- CaTcO3 (space group Pnma): r²SCAN elongation of the Wulff polyhedron 1, flatness of the equilibrium crystal shape 1.08, area-weighted mean surface energy from the Wulff construction 1.595 J m⁻², formation energy at a particle size of 5 nm -2.287 eV/atom, Wulff shape sphericity Ψ 0.95
- W3Al4Ge2 (space group C2): r²SCAN elongation of the Wulff polyhedron 1.09, flatness of the equilibrium crystal shape 1.01, area-weighted mean surface energy from the Wulff construction 2.01 J m⁻², formation energy at a particle size of 5 nm 0.150 eV/atom, Wulff shape sphericity Ψ 0.95
- EuMn2B6 (space group Immm): r²SCAN elongation of the Wulff polyhedron 1.11, flatness of the equilibrium crystal shape 1.09, area-weighted mean surface energy from the Wulff construction 2.251 J m⁻², formation energy at a particle size of 5 nm -0.330 eV/atom
- Zr5Ge3 (space group P6_3/mcm): r²SCAN elongation of the Wulff polyhedron 1, flatness of the equilibrium crystal shape 1.11, Wulff area fraction of the main facet family 38 %, area-weighted mean surface energy from the Wulff construction 1.837 J m⁻², formation energy at a particle size of 5 nm -0.588 eV/atom, Wulff shape sphericity Ψ 0.96
- CdIr2O6 (space group P-31m): r²SCAN elongation of the Wulff polyhedron 1, flatness of the equilibrium crystal shape 2.01, Wulff area fraction of the main facet family 44 %, area-weighted mean surface energy from the Wulff construction 0.98 J m⁻², formation energy at a particle size of 5 nm -0.790 eV/atom, area fraction of {0001} facets in the Wulff shape 9.4 %
- Zr10Al6O (space group P-31m): r²SCAN elongation of the Wulff polyhedron 1, flatness of the equilibrium crystal shape 1.07, Wulff area fraction of the main facet family 17.3 %, area-weighted mean surface energy from the Wulff construction 1.75 J m⁻², formation energy at a particle size of 5 nm -0.471 eV/atom, Wulff shape sphericity Ψ 0.98
- Pt5Ge (space group C2/m): r²SCAN elongation of the Wulff polyhedron 1.02, flatness of the equilibrium crystal shape 1.09, Wulff area fraction of the main facet family 18.6 %, area-weighted mean surface energy from the Wulff construction 1.53 J m⁻², formation energy at a particle size of 5 nm -0.012 eV/atom, Wulff shape sphericity Ψ 0.95
- GaHf3N2 (space group P63/mmc): r²SCAN elongation of the Wulff polyhedron 1.34, flatness of the equilibrium crystal shape 1, Wulff area fraction of the main facet family 49 %, area-weighted mean surface energy from the Wulff construction 1.88 J m⁻², formation energy at a particle size of 5 nm -1.214 eV/atom, Wulff shape sphericity Ψ 0.93
- Li2NiO2 (space group Immm): r2SCAN+U elongation of the Wulff polyhedron 1.37, flatness of the equilibrium crystal shape 1.743, Wulff area fraction of the main facet family 66 %, area-weighted mean surface energy from the Wulff construction 0.88 J m⁻², formation energy at a particle size of 5 nm -1.578 eV/atom, Wulff shape sphericity Ψ 0.77
- zinc cyanamide (space group I-42d): r²SCAN elongation of the Wulff polyhedron 2.35, flatness of the equilibrium crystal shape 1, Wulff area fraction of the main facet family 74 %, area-weighted mean surface energy from the Wulff construction 0.54 J m⁻², formation energy at a particle size of 5 nm -0.083 eV/atom, Wulff shape sphericity Ψ 0.80
- Rb2InGe4As7 (space group Cm): r2SCAN+rVV10 (remark: with most of the surface rearranged) elongation of the Wulff polyhedron 1.11, flatness of the equilibrium crystal shape 1.49, Wulff area fraction of the main facet family 28 %, area-weighted mean surface energy from the Wulff construction 0.47 J m⁻², formation energy at a particle size of 5 nm -0.151 eV/atom, Wulff shape sphericity Ψ 0.90
- La2Co2Te (space group P63/mmc): r²SCAN elongation of the Wulff polyhedron 1, flatness of the equilibrium crystal shape 1.078, Wulff area fraction of the main facet family 54 %, area-weighted mean surface energy from the Wulff construction 0.88 J m⁻², formation energy at a particle size of 5 nm -0.526 eV/atom, Wulff shape sphericity Ψ 0.96
- GaIrO4 (space group Cmmm): r²SCAN elongation of the Wulff polyhedron 1.05, flatness of the equilibrium crystal shape 2.01, Wulff area fraction of the main facet family 47 %, area-weighted mean surface energy from the Wulff construction 1.242 J m⁻², formation energy at a particle size of 5 nm -1.214 eV/atom, Wulff shape sphericity Ψ 0.84
- silica (space group Ibam): r²SCAN (remark: with most of the surface rearranged) elongation of the Wulff polyhedron 1.042, flatness of the equilibrium crystal shape 1.25, Wulff area fraction of the main facet family 32 %, area-weighted mean surface energy from the Wulff construction 1.71 J m⁻², formation energy at a particle size of 5 nm -2.831 eV/atom; vs lab value: SiO2 (amorphous, fused silica): mean surface energy = 0.3 J/m² (approximate, solid-vapour)
- Hf2Hg (space group I4/mmm): r2SCAN+rVV10 elongation of the Wulff polyhedron 1, flatness of the equilibrium crystal shape 1.13, Wulff area fraction of the main facet family 33 %, area-weighted mean surface energy from the Wulff construction 1.99 J m⁻², formation energy at a particle size of 5 nm 0.133 eV/atom, Wulff shape sphericity Ψ 0.96
- Mg3Rh4Al (space group P4/mmm): r²SCAN elongation of the Wulff polyhedron 1, flatness of the equilibrium crystal shape 1.03, area-weighted mean surface energy from the Wulff construction 1.89 J m⁻², formation energy at a particle size of 5 nm -0.461 eV/atom, Wulff shape sphericity Ψ 0.95
- Sc5TaC4 (space group C2/m): r²SCAN elongation of the Wulff polyhedron 1.03, flatness of the equilibrium crystal shape 1.2, Wulff area fraction of the main facet family 57 %, area-weighted mean surface energy from the Wulff construction 1.251 J m⁻², formation energy at a particle size of 5 nm -0.510 eV/atom, Wulff shape sphericity Ψ 0.82
- Cs2HgGeTe4 (space group I-42m): r2SCAN+rVV10 elongation of the Wulff polyhedron 1.26, flatness of the equilibrium crystal shape 1, Wulff area fraction of the main facet family 29 %, area-weighted mean surface energy from the Wulff construction 0.291 J m⁻², formation energy at a particle size of 5 nm -0.577 eV/atom, Wulff shape sphericity Ψ 0.96
- In5SnSb3Te (space group P1): r2SCAN+rVV10 elongation of the Wulff polyhedron 1.06, flatness of the equilibrium crystal shape 1.02, area-weighted mean surface energy from the Wulff construction 0.56 J m⁻², formation energy at a particle size of 5 nm -0.041 eV/atom, Wulff shape sphericity Ψ 0.941
- PuNiGa (space group P-62m): r²SCAN elongation of the Wulff polyhedron 1.02, flatness of the equilibrium crystal shape 1, area-weighted mean surface energy from the Wulff construction 1.32 J m⁻², formation energy at a particle size of 5 nm -0.322 eV/atom
- Sc5Zr5Ga6 (space group Amm2): r²SCAN elongation of the Wulff polyhedron 1, flatness of the equilibrium crystal shape 1.176, area-weighted mean surface energy from the Wulff construction 1.66 J m⁻², formation energy at a particle size of 5 nm -0.319 eV/atom, Wulff shape sphericity Ψ 0.97
- NiRh2Zn3 (space group P-3m1): r2SCAN+rVV10 elongation of the Wulff polyhedron 1.01, flatness of the equilibrium crystal shape 1, area-weighted mean surface energy from the Wulff construction 2.244 J m⁻², formation energy at a particle size of 5 nm -0.168 eV/atom, Wulff shape sphericity Ψ 0.95
- cubic europium titanate: r2SCAN+rVV10 elongation of the Wulff polyhedron 1, flatness of the equilibrium crystal shape 1, area-weighted mean surface energy from the Wulff construction 1.531 J m⁻², formation energy at a particle size of 5 nm -3.392 eV/atom, Wulff shape sphericity Ψ 0.97
- Zr2As3Se (space group P4mm): r2SCAN+rVV10 elongation of the Wulff polyhedron 1, flatness of the equilibrium crystal shape 1.2, area-weighted mean surface energy from the Wulff construction 0.92 J m⁻², formation energy at a particle size of 5 nm -0.965 eV/atom, Wulff shape sphericity Ψ 0.88
- EuTl3 (space group P6_3/mmc): r2SCAN+rVV10 elongation of the Wulff polyhedron 1, flatness of the equilibrium crystal shape 1.01, area-weighted mean surface energy from the Wulff construction 0.712 J m⁻², formation energy at a particle size of 5 nm -0.208 eV/atom, Wulff shape sphericity Ψ 0.97
- ScAgGa (space group P-6m2): r²SCAN elongation of the Wulff polyhedron 1, flatness of the equilibrium crystal shape 1.331, Wulff area fraction of the main facet family 56 %, area-weighted mean surface energy from the Wulff construction 1.28 J m⁻², formation energy at a particle size of 5 nm -0.280 eV/atom, Wulff shape sphericity Ψ 0.94
- Mg2PtAl (space group P63/mmc): r2SCAN+rVV10 elongation of the Wulff polyhedron 1, flatness of the equilibrium crystal shape 1.3, Wulff area fraction of the main facet family 26 %, area-weighted mean surface energy from the Wulff construction 1.363 J m⁻², formation energy at a particle size of 5 nm -0.541 eV/atom, Wulff shape sphericity Ψ 0.95
- Nb3Te2 (space group I4/mmm): rev-vdW-DF2 elongation of the Wulff polyhedron 1, flatness of the equilibrium crystal shape 4, Wulff area fraction of the main facet family 66 %, area-weighted mean surface energy from the Wulff construction 0.50 J m⁻², formation energy at a particle size of 5 nm -0.215 eV/atom, Wulff shape sphericity Ψ 0.69
- Ca2VWO6 (space group P2_1/c): r²SCAN elongation of the Wulff polyhedron 1.02, flatness of the equilibrium crystal shape 1.03, Wulff area fraction of the main facet family 21 %, area-weighted mean surface energy from the Wulff construction 1.472 J m⁻², formation energy at a particle size of 5 nm -2.770 eV/atom, Wulff shape sphericity Ψ 0.95
- Bi3Te2Se (space group P-3m1): r2SCAN+rVV10 elongation of the Wulff polyhedron 1, flatness of the equilibrium crystal shape 3.13, Wulff area fraction of the main facet family 61 %, area-weighted mean surface energy from the Wulff construction 0.30 J m⁻², formation energy at a particle size of 5 nm -0.183 eV/atom, Wulff shape sphericity Ψ 0.73
- Li5Ca2Zn12 (space group R-3m): r2SCAN+rVV10 elongation of the Wulff polyhedron 1, flatness of the equilibrium crystal shape 1.033, Wulff area fraction of the main facet family 28 %, area-weighted mean surface energy from the Wulff construction 1.03 J m⁻², formation energy at a particle size of 5 nm -0.081 eV/atom, Wulff shape sphericity Ψ 0.97
- Ru6Al5Ge (space group Cmmm): r2SCAN+rVV10 elongation of the Wulff polyhedron 1, flatness of the equilibrium crystal shape 1.017, area-weighted mean surface energy from the Wulff construction 2.71 J m⁻², formation energy at a particle size of 5 nm -0.373 eV/atom, Wulff shape sphericity Ψ 0.95